We ran SCAN+rVV10 on Cs2La2SSe3 [P3m1] (remark: doubtful: it includes the strain energy of another functional's geometry) and found that its E_form is -2.11 eV per atom.
We ran PET-OMAD-S (machine-learned potential) on SrPt2ZnGe [I-4m2] and found that its E_form is -0.70 eV per atom.
When Bi12SnO20 [I23] is calculated with DFT (LDA) (remark: doubtful: it includes the strain energy of another functional's geometry), the E_form is -1.55 eV per atom.
We ran DFT-HSE06 on V3C [Pnma] (remark: doubtful: it includes the strain energy of another functional's geometry) and found that its E_form is -0.45 eV per atom.
When Nb2Co3Al [P6_3/mmc] is calculated with DFT (LDA) (remark: doubtful: it includes the strain energy of another functional's geometry), the E_form is -0.37 eV per atom.
We ran DFT (LDA) on NbSe2Br2 [C2/m] (remark: doubtful: it includes the strain energy of another functional's geometry) and found that its E_form is -0.97 eV per atom.
When Ba2SrAlO [P4/mmm] is calculated with DFT (LDA), the E_form is -1.38 eV per atom.
When SrZn3 [Pmmn] is calculated with r2SCAN+SOC, the E_form is -0.23 eV per atom.